formula; symmetry; case; method; remark; result
InPd2Zr3; P4/mmm, #123; neutral Pd vacancy (V_Pd), relative to the pure elements, supercell of 24 atoms; r²SCAN+SOC; doubtful: it includes the strain energy of another functional's geometry; defect formation energy 2.30 eV
ZnCr4V5 (1 1 0) surface; P4/mmm, #123; 8.2 Å thick layer; DFT-PBEsol; -; work function 4.88 eV
Hf3ZrSb2As2; P3m1; neutral Sb-on-As antisite (next to 6 Hf), 32-atom cell, from the pure elements; DFT-r2SCAN; -; defect formation energy 1.63 eV
AlZr2Si2 (0 1 0) surface; C2/c, #15; 7.8 Å thick layer; DFT-PBEsol; -; density of states within about 0.2 eV of the Fermi level 0.526 states/eV per atom
Zn6Au3La2; P31m, #157; neutral antisite Au on the La sublattice (Au_La), 33-site supercell; HSEsol; -; density of states within about 0.4 eV of the Fermi level 0.422 states/eV per atom
BiCa (1 1 0) surface; P4/mmm, #123; 10.5 Å thick layer; WC; doubtful; density of states within about 0.2 eV of the Fermi level 0.320 states/eV per atom
IrCo2; C2/m; (001) surface, 5.8 Å film; PBEsol+SOC; -; work function 5.36 eV
PdTi2SiGe; Pmc2_1, #26; -; DFT-HSE06; -; "density of states within about 0.4 eV of the Fermi level 0.391 states/eV per atom; energy of mixing from Ti2PdSi2 and Ti2PdGe2 in the P4/mbm structure 2.201 meV/atom"